Computed values

1. As4Se3 (Pnma, #62): r²SCAN+rVV10 density 4.49 g/cm³, energy above competing phases 20 meV/atom, cohesive energy 2.98 eV/atom
2. LaMgGa (P-62m): r2SCAN meta-GGA density 5.03 g/cm³, energy above competing phases -45 meV/atom, cohesive energy 3.38 eV/atom, states at Fermi level 0.15 per eV per atom
3. Ba4TiO6 (I4/mmm): r2SCAN meta-GGA density 5.97 g/cm³, energy above competing phases 17 meV/atom, cohesive energy 5.80 eV/atom
4. Nb3Ta8Ge3C6As3 (C2/m, #12): r2SCAN meta-GGA density 11.36 g/cm³, energy above competing phases 85 meV/atom, cohesive energy 7.00 eV/atom, states at Fermi level 0.33 per eV per atom
5. BaNi5Ga3 intermetallic (Pmm2, #25): r2SCAN meta-GGA density 7.39 g/cm³, cohesive energy 4.05 eV/atom, states at Fermi level 0.659 per eV per atom
6. calcium iridium arsenide (Ca2IrAs) (Cmcm, #63): r²SCAN+rVV10 density 6.86 g/cm³, cohesive energy 4.63 eV/atom, states at Fermi level 0.177 per eV per atom
7. 4H-SrMnO3 (P63/mmc): r2SCAN meta-GGA density 5.46 g/cm³, energy above competing phases -37 meV/atom, cohesive energy 5.34 eV/atom
8. IrSbTe (Pmn21, #31): r²SCAN+rVV10 density 10.64 g/cm³, energy above competing phases 14 meV/atom, cohesive energy 4.77 eV/atom [experiment: IrSbTe (pyrite type, P213): density 11.2 g/cm³ (298 K, ordered, X-ray density)]